Calculated properties

Task: estimate the PBEsol with a finer k-mesh on r2SCAN+rVV10 geometries result for a BaTiO₃(001) slab in the tetragonal P4mm phase between two O-terminated RuO₂(110) contacts held at equal potential (11 cation planes thick, ending in TiO2, rutile RuO2 strained to fit the film, abrupt single-domain model) (remark: the same calculation in HSE06 missed its lab check; sensitive to spin).
Answer: Schottky barrier for electrons Φ_Bn (P away from the contact) 0.76 eV, electron injection barrier at the electrode to which the polarization points 0.72 eV, Schottky barrier for holes Φ_Bp (P away from the contact) 1.02 eV and p-type SBH (polarization into the interface) 1.06 eV

Task: estimate the RPBE on r2SCAN+rVV10 geometries result for a ferroelectric Pca2_1 Hf₀.₅Zr₀.₅O₂(001) film sandwiched between W(110) electrodes under short-circuit conditions (film: ordered alloy of 8 cation planes, electrodes: bcc W strained to the film, interfaces: abrupt, single domain, P reference: cubic fluorite, added O at top interface: 1/6 per outermost cation, P direction: toward top interface) (remark: the same calculation in HSE06 missed its lab check).
Answer: Schottky barrier for electrons Φ_Bn (P away from the contact) 1.43 eV, electron injection barrier at the electrode to which the polarization points 1.67 eV, Schottky barrier for holes Φ_Bp (P away from the contact) 2.73 eV and p-type SBH (polarization into the interface) 2.49 eV

Task: estimate the r2SCAN+rVV10 result for a tetragonal P42/nmc HfO₂ (100) film sandwiched between W(110) electrodes under short-circuit conditions (8 cation planes thick, clamped to the polar phase's lattice, pseudocubic indices, fourfold axis in the plane along the polar phase's long axis, bcc W strained to fit the film, abrupt single-domain model) (remark: the same calculation in HSE06 missed its lab check).
Answer: conduction band offset from the electrode Fermi level, mean of both interfaces 1.42 eV and two-interface average hole barrier Φ_h 3.73 eV

Q: What does LDA on r2SCAN+rVV10 geometries give for a metal-ferroelectric-metal stack of (111)-oriented Pca2_1 Hf₀.₅Zr₀.₅O₂ and Si-terminated CoSi₂(111) at zero bias (thickness 6 cation planes, ordered alloy, CoSi₂ (fluorite structure) strained to the film, abrupt single-domain model, P relative to cubic fluorite) (remark: the same calculation in HSE06 missed its lab check)?
A: The Schottky barrier for electrons Φ_Bn (P away from the contact) is 1.16 eV, the electron injection barrier at the electrode to which the polarization points is 1.21 eV, the Schottky barrier for holes Φ_Bp (P away from the contact) is 2.84 eV and the p-type SBH (polarization into the interface) is 2.79 eV.

Q: What does PBEsol on r2SCAN+rVV10 geometries give for (0001)-oriented wurtzite AlN between short-circuited (110)-oriented NiAl electrodes (8-cation-layer film, NiAl electrodes (CsCl structure) strained to the film's lattice, monodomain, sharp interfaces) (remark: the same calculation in HSE06 missed its lab check; the electrode is strained by up to 6.0%)?
A: The Schottky barrier for electrons Φ_Bn (P away from the contact) is 1.89 eV, the electron injection barrier at the electrode to which the polarization points is 2.29 eV, the Schottky barrier for holes Φ_Bp (P away from the contact) is 2.35 eV and the p-type SBH (polarization into the interface) is 1.94 eV.

Task: estimate the HSE06 band edges on the r2SCAN+rVV10 line-up result for a ferroelectric Pca2_1 ZrO₂(001) film sandwiched between Rh(111) electrodes under short-circuit conditions (sharp-interface monodomain model, 8 cation planes, fcc Rh strained to the film's in-plane cell, cubic fluorite reference for P) (remark: this method missed its lab check).
Answer: Schottky barrier for electrons Φ_Bn (P away from the contact) 2.45 eV, electron injection barrier at the electrode to which the polarization points 2.82 eV, Schottky barrier for holes Φ_Bp (P away from the contact) 3.10 eV and p-type SBH (polarization into the interface) 2.73 eV

Q: What does r2SCAN+rVV10 give for a shorted capacitor of polar (Pca21) HfO2 (001) between Mo(110) electrodes (8 cation planes thick, bcc Mo strained to fit the film, abrupt single-domain model, polarization counted from cubic fluorite) (remark: the same calculation in HSE06 missed its lab check)?
A: The Schottky barrier for electrons Φ_Bn (P away from the contact) is 2.02 eV, the electron injection barrier at the electrode to which the polarization points is 2.24 eV, the Schottky barrier for holes Φ_Bp (P away from the contact) is 2.97 eV and the p-type SBH (polarization into the interface) is 2.74 eV.

Q: What does r2SCAN+rVV10 give for a ferroelectric Pca2_1 Hf₀.₅Zr₀.₅O₂(111) film sandwiched between Ru(0001) electrodes under short-circuit conditions (6 cation layers, ordered alloy, hcp Ru strained to match the film, abrupt interfaces, single domain, P referenced to cubic fluorite, 1/2 extra N per outermost cation at the top interface, P pointing toward that interface) (remark: the same calculation in HSE06 missed its lab check)?
A: The Schottky barrier for electrons Φ_Bn (P away from the contact) is 1.87 eV, the electron injection barrier at the electrode to which the polarization points is 2.16 eV, the Schottky barrier for holes Φ_Bp (P away from the contact) is 2.72 eV and the p-type SBH (polarization into the interface) is 2.43 eV.